PBEsol gives the band of the antisymmetric Pt-C stretch of CH3 bonded to Pt (one mode per cell) at the reacting site after the step Pt(MeCp)Me3 → Pt(MeCp)Me2* + Me* on Ru(0001), with a quarter layer of O in hcp hollows (2×2) (1.0 nm² cell) (remark: not checked against measurements; the product may have lower forms) a surface-normal component of the infrared intensity per cell of 0.2 km/mol.
PBEsol predicts that a single H atom adsorbed on Ir(100) (remark: the same calculation in r2SCAN+rVV10 missed its lab check on barriers) has an adatom migration barrier for hopping in the most favorable direction of 0.137 eV.
rev-vdW-DF2 gives the reaction SiH2Cl2* → SiH2Cl* + Cl* on Si-terminated TaSi2(10-12) precovered with 17.7 Ta per nm² (1.53 nm² cell) (remark: this method missed its lab check on clean surfaces' barriers; the layer has a lower arrangement that the search missed; the surface itself rearranges; the clean surface's value is doubtful; further bonds break past the saddle) a ΔΔE_TS (covered − clean, each vs. gas phase) of -2.86 eV.
RPBE predicts that a periodically ordered alloy containing 1 Pb_Ge per 16 Ge lattice sites in Ge (Fd-3m, #227) (electrically neutral F-43m cell of Ge15Pb, shear loading along [11-2] on (111), fully relaxed apart from the imposed shear) has a true stress in shear at 21% strain of 3.95 GPa, a true stress in shear at 24.5% strain of 3.97 GPa, a true stress in shear at 28% strain of 3.98 GPa, a true stress in shear at 31.5% strain of 3.95 GPa and a true stress in shear at 35% strain of 3.75 GPa.
HSE06 on r2SCAN geometries predicts that an O atom (bonded to 2 In and 1 Zn; 3.76 Å from the defect) at interstitial H (charge -1; as a hydroxyl; nearest metals In at 2.3 Å, Zn at 2.5 Å, In at 2.5 Å, In at 2.7 Å and Zn at 3.0 Å) in a-In–Ga–Zn–O with cation ratio In:Ga:Zn = 5:1:3 (remark: such values missed their lab check; a learned potential made the glass; metals trap two of the electrons, and in HSE06 such forms are almost never as stable as charge +1; includes a lasting rearrangement of the glass) has a ¹⁷O quadrupole coupling C_Q (eQV_zz/h) of 4.26 MHz.
optB88-vdW//rev-vdW-DF2 predicts that the reaction Cu(iPr-amd)* → Cu(CH3CH(CH2)NC(CH3)NCH(CH3)CH3)* + H* on Al-terminated θ-CuAl2(001) precovered with 16.4 H per nm² (1.83 nm² cell, iPr-amd: N,N'-diisopropylacetamidinate) (remark: the same calculation in rev-vdW-DF2 missed its lab check on clean surfaces' barriers; the surface itself rearranges; the layer rearranges into a higher form than its reference, and a lower one may exist; may include a further rebuilding of the surface; any barrier to entering the layer is left out) has a TS energy vs. gas-phase reactant of -2.34 eV.
r²SCAN gives an O atom (bonded to 2 Ga and 1 Zn; to 2 Ga and 2 Zn without the defect; 2.97 Å from the defect) at an O vacancy (charge 0; the missing O was bonded to 3 Ga and 1 Zn; nearest metals Ga at 1.6 Å, Ga at 1.7 Å, Ga at 2.1 Å, Zn at 2.4 Å and Ga at 3.1 Å) in amorphous Ga-Zn oxide (Ga:Zn = 1:2) (remark: not checked against measurements; a learned potential made the glass; with the core hole its sign may differ) an initial-state ΔBE(O 1s) vs. the O mean in the defect-free film of -0.37 eV and a change in the atom's initial-state O 1s binding energy on introducing the defect of -0.23 eV.
DD-RSH-CAM predicts that Sb on Zn's site in zinc-blende ZnS (F-43m) has a distance between Sb and its nearest neighbor S in the +3 charge state of 2.36 Å, a displacement of Sb from the lattice site in charge state +3 of 0.02 Å, a distance between Sb and its nearest neighbor S in the +2 charge state of 2.46 Å, a displacement of Sb from the lattice site in charge state +2 of 0.05 Å, a distance between Sb and its nearest neighbor S in the +1 charge state of 2.53 Å and a displacement of Sb from the lattice site in charge state +1 of 0.54 Å.
r2SCAN+rVV10 predicts that a (0001) slab in vacuum with 6 cation layers cleaved from bulk wurtzite ZnO (space group P6_3mc) (2×2 supercell, 4 Cl⁻ adsorbed on the positive surface and as many H⁺ on the negative surface per 36 Å² cell) (remark: not checked against measurements) has a mean Bader charge of the cations in cation layer 1 from the face the polarization points toward of 1.26 e, a mean Bader charge of the cations in cation layer 2 from the face the polarization points toward of 1.27 e, a mean Bader charge of the cations in cation layer 3 from the face the polarization points toward of 1.27 e, a mean Bader charge of the cations in cation layer 4 from the face the polarization points toward of 1.27 e, a mean Bader charge of the cations in cation layer 5 from the face the polarization points toward of 1.27 e and a mean Bader charge of the cations in cation layer 6 from the face the polarization points toward of 0.97 e.
HSE06 on r2SCAN geometries predicts that an O atom (bonded to 1 Ga and 3 Zn; 3.32 Å from the defect) at interstitial H (charge +1; as a hydroxyl; nearest metals Ga at 2.4 Å, Zn at 2.4 Å, Zn at 2.5 Å, Ga at 2.6 Å and Zn at 2.7 Å) in amorphous Ga-Zn oxide (Ga:Zn = 1:5) (remark: such values missed their lab check; a learned potential made the glass) has a ¹⁷O quadrupole coupling C_Q (eQV_zz/h) of 3.90 MHz.
r2SCAN+rVV10 predicts that the band of the O-H stretch of weakly hydrogen-bonded OH bonded to Ga (one mode per cell) at the reacting site before the step O-H* + SiMe3(NMe2) → O-SiMe3* + HNMe2 on InGaZnO4 (amorphous, surface OH: 6.9 nm⁻²) (A_cell = 1.2 nm²) (remark: such values missed their lab check in r2SCAN+rVV10; one small patch, and a learned potential made the glass) has a harm. freq. of 3688 1/cm and an ω_harm (D in place of H) of 2685 1/cm.
HSE06-D3(BJ) on r2SCAN+rVV10 geometries gives a bilayer of WSiGeN4 (N-Si-N-W-N-Ge-N from the bottom) in AbBcBbA CaAbAaC stacking (site order: bottom to top, uppercase = anion) (remark: not checked against measurements; sensitive to the layer spacing, which this method didn't relax) an E − E(AbBcBbA BcCaCcB) of -7.61 meV per unit cell.